First-principles data

Q: What does r2SCAN give for Ru_Al in aluminum nitride (F-43m, #216) (6.25% Ru) (remark: doubtful: the run may have ended in a false, metastable or unconverged electronic or spin state)?
A: The total spin moment per cell is 5 μ_B and the largest on-site spin moment is 2.708 μ_B.

Q: What does PBEsol give for Ba_Cs in CsTe (Pbam, #55) (25% Ba) (remark: doubtful: the moment doesn't fit the electron count, so bands are partly filled on this k-mesh)?
A: The total spin moment per cell is 0.900 μ_B and the largest on-site spin moment is 0.328 μ_B.

Q: What does r2SCAN give for Sn substituting for Zr in CrTi2ZrN4 (P4/mmm) (1 in 4) (remark: doubtful)?
A: The total spin moment per cell is 10.72 μ_B.

Q: What does r2SCAN+D4 give for neutral Vac_Sb in Ga2Al2P3Sb (P3m1, #156) (32-atom cell) (remark: doubtful: the moment doesn't fit the electron count, so bands are partly filled on this k-mesh)?
A: The total spin moment per cell is 0.556 μ_B and the largest on-site spin moment is 0.059 μ_B.

Task: estimate the r2SCAN+D3(BJ) result for a neutral Cl vacancy in Rb2PdBr4Cl2 (I4/mmm) (36-atom cell).
Answer: total spin moment per cell 1 μ_B and largest on-site spin moment 0.493 μ_B

Task: estimate the r2SCAN+D3(BJ) result for Cl_S in Li2BaSiSSe3 (Cm, #8) (1 in 8).
Answer: total spin moment per cell 1 μ_B and largest on-site spin moment 0.311 μ_B

Q: What does LDA give for Se substituting for As in CaMn2As2 (P-3m1) (1 in 12) (remark: doubtful)?
A: The total spin moment per cell is 0.040 μ_B and the largest on-site spin moment is 4.267 μ_B.

Q: What does HLE17 give for Si_C in a sheet of CoC4N2H4Cl2 (1 in 8)?
A: The total spin moment per cell is 4 μ_B and the largest on-site spin moment is 2.594 μ_B.

Task: estimate the r2SCAN result for neutral Vac_Sc (site 3 of 3) in Sc2GeO5 (C2/c, #15) (48-atom cell) (remark: doubtful: two programs disagree under PBEsol).
Answer: total spin moment per cell 3 μ_B

Task: estimate the r2SCAN result for Sn_P (site 6 of 7) in In5Al3P7As (R3m, #160) (1 in 28) (remark: doubtful: the moment doesn't fit the electron count, so bands are partly filled on this k-mesh).
Answer: total spin moment per cell 0.556 μ_B and largest on-site spin moment 0.119 μ_B

Task: estimate the GAM result for neutral Vac_Ge in Rb2GeCl4Br2 (I4/mmm, #139) (36-atom cell).
Answer: total spin moment per cell 3.999 μ_B and largest on-site spin moment 0.635 μ_B

Task: estimate the WC result for a neutral F vacancy in LiF2H (P63/mmc) (32-atom cell).
Answer: total spin moment per cell 1 μ_B and largest on-site spin moment 0.219 μ_B

Q: What does PBEsol give for In_Hf in pyrochlore gadolinium hafnate (1 in 8)?
A: The total spin moment per cell is 55 μ_B and the largest on-site spin moment is 6.852 μ_B.

Task: estimate the r2SCAN+D3(BJ) result for silicon-site vanadium in K2NiF4-type dicalcium silicate (1 in 9).
Answer: total spin moment per cell 1 μ_B and largest on-site spin moment 0.824 μ_B

Q: What does r2SCAN+rVV10 give for neutral Vac_Sr (site 3 of 3) in Sr3CaFe4O12 (Amm2, #38) (40-atom cell) (remark: doubtful)?
A: The total spin moment per cell is 30.56 μ_B.

Q: What does TASK give for neutral Vac_In (site 1 of 4) in In4Ga2P5As (Pm, #6) (24-atom cell)?
A: The total spin moment per cell is 1.098 μ_B and the largest on-site spin moment is 0.363 μ_B.

Task: estimate the PBEsol result for Fe substituting for Ga (site 5 of 5) in ScGa5Al2N8 (Cm) (1 in 10).
Answer: total spin moment per cell 5 μ_B and largest on-site spin moment 3.553 μ_B

Q: What does LMBJ give for Se substituting for Cl in KAgRuCl6 (P312) (16.7% Se)?
A: The total spin moment per cell is 1 μ_B and the largest on-site spin moment is 0.971 μ_B.

Q: What does LDA give for Y_Ba in BaAuSb (P63/mmc, #194) (1 in 8) (remark: doubtful)?
A: The total spin moment per cell is 0.000 μ_B and the largest on-site spin moment is 0.000 μ_B.

Q: What does SCAN+rVV10 give for Cd_Ga (site 1 of 4) in Ga4AlP3As2 (R3m, #160) (1 in 16) (remark: doubtful: the moment doesn't fit the electron count, so bands are partly filled on this k-mesh)?
A: The total spin moment per cell is 0.778 μ_B and the largest on-site spin moment is 0.132 μ_B.

Q: What does PBEsol give for H substituting for O (5-fold site) in YAlO3 (Pnma) (8.33% H)?
A: The total spin moment per cell is 1 μ_B and the largest on-site spin moment is 0.110 μ_B.

Q: What does LDA give for Mg_Tl in thallium chloride (Fm-3m, #225) (1 in 16) (remark: doubtful)?
A: The total spin moment per cell is 0.000 μ_B and the largest on-site spin moment is 0.000 μ_B.

Task: estimate the r2SCAN+rVV10 result for neutral Vac_O (site 1 of 5) in CoBiAsO5 (P-1, #2) (32-atom cell).
Answer: total spin moment per cell 12 μ_B and largest on-site spin moment 2.636 μ_B

Q: What does PBEsol give for Ru_Ni in trirutile nickel tantalate (1 in 4)?
A: The total spin moment per cell is 6 μ_B and the largest on-site spin moment is 1.528 μ_B.

Task: estimate the TM result for a neutral Mg interstitial in CaMg2AsSb (P3m1) (45-atom cell).
Answer: total spin moment per cell 0.000 μ_B and largest on-site spin moment 0.000 μ_B

Task: estimate the r2SCAN result for Ta substituting for Al in rhombohedral LaAlO3 (R-3c) (1 in 8).
Answer: total spin moment per cell 2 μ_B

Task: estimate the PBEsol result for Mn_Ag in BaAgTeF (P4/nmm, #129) (1 in 8).
Answer: total spin moment per cell 4.068 μ_B and largest on-site spin moment 3.756 μ_B

Task: estimate the PBEsol result for Br substituting for O in Sr4IrO6 (R-3c) (1 in 24).
Answer: total spin moment per cell 3 μ_B and largest on-site spin moment 0.472 μ_B

Task: estimate the PBEsol result for neutral Vac_As (site 2 of 3) in Al6PAs3Sb2 (Pm, #6) (24-atom cell) (remark: doubtful).
Answer: total spin moment per cell 0.261 μ_B and largest on-site spin moment 0.027 μ_B

Task: estimate the PBEsol+SOC result for La substituting for V in VPd3 (Pm-3m) (1 in 8) (remark: doubtful).
Answer: total spin moment per cell 8.482 μ_B

Task: estimate the r2SCAN result for a neutral Cl vacancy in CsCdTlCl6 (P312) (27-atom cell).
Answer: total spin moment per cell 1 μ_B and largest on-site spin moment 0.286 μ_B

Q: What does SCAN give for La_Ca in Ca2TeF2 (I4/mmm, #139) (1 in 10)?
A: The total spin moment per cell is 1 μ_B and the largest on-site spin moment is 0.319 μ_B.